Computed values

Calculations on ScInN2 in Pmma, No. 51 with vdW-DF-cx (remark: doubtful: it includes the strain energy of another functional's geometry) yield a heat of formation of -1.17 eV atom⁻¹.
Calculations on a neutral missing Mg atom (V_Mg) in MgCdZnSe3 in P3m1, No. 156 (54-atom cell) with DFT-LDA (remark: doubtful: the moment doesn't fit the electron count, so bands are partly filled on this k-mesh) yield a calculated widest DOS gap near the Fermi level E_F of 0.997 eV and a calculated highest occupied to lowest unoccupied eigenvalue gap of 0.000 eV.
Calculations on Hf on the Ti site (Hf_Ti) (site 1 of 2) in TiAl3 in I4/mmm, No. 139 (12.5% Hf) with GGA-PBEsol yield a near-Fermi-level density of states (DOS, window half-width ≈ 0.4 eV) of 0.377 states/eV per atom.
Calculations on the Ta2Nb5 (0001) surface in R-3m, No. 166 (13.3 Å film) with GGA-PBEsol yield a specific surface energy of 2.92 J m⁻².
With r²SCAN+D3(BJ)-ATM, we obtain for the Zn4S3Te (11-20) surface in R3m, No. 160 (3.9 Å film) a valence band maximum below the vacuum level of 6.11 eV.
Calculations on Co on the Pt site (Co_Pt) in 1T-PtS2 (16.7% Co) with DFT-LDA yield a calculated highest occupied to lowest unoccupied eigenvalue gap of 0.000 eV.
Calculations on Mo6S7Br in P1, No. 1 (close pair) with GGA-PBEsol yield a calculated widest DOS gap near the Fermi level E_F of 0.469 eV and a calculated highest occupied to lowest unoccupied eigenvalue gap of 0.000 eV.
Calculations on K on the Ce site (K_Ce) in CeMnNi4 in F-43m, No. 216 (1 in 4) with GGA-PBEsol yield a near-Fermi-level density of states (DOS, window half-width ≈ 0.4 eV) of 1.000 states/eV per atom, a spin polarization near E_F of -32.18 %, a net spin magnetization integrated over the cell of 21.27 μ_B and a largest local spin magnetic moment μ_spin of 3.881 μ_B.
With DFT-LDA, we obtain for CsVSSe2 in P-1, No. 2 (remark: doubtful: it includes the strain energy of another functional's geometry) a heat of formation of -0.97 eV atom⁻¹.
With B3PW91, we obtain for SrCa3Si2 in Pmc21 a calculated band gap E_g of 1.27 eV.
With GGA-PBEsol, we obtain for the (010) surface of Cd2Hg2STe3 in Cm (4.5 Å film) a valence band maximum below the vacuum level of 5.31 eV.
Calculations on K4ThO4 in C2/m, No. 12 with SevenNet-0 (machine-learned potential) yield a bulk modulus B_0 of 29 GPa.